Computed values

Compound & Symmetry & Case & Theory & Remark & net spin magnetisation per cell [μ_B] & Maximum local spin moment [μ_B] \\
\hline
KCr$_{3}$O$_{8}$ & P-1, triclinic & neutral vacancy on the O sublattice (site 2 of 3), supercell of 36 atoms & DFT (PBEsol) & doubtful: it relaxed to a cell whose proportions differ from the given one's by over 8% & 10.93 & 2.164 \\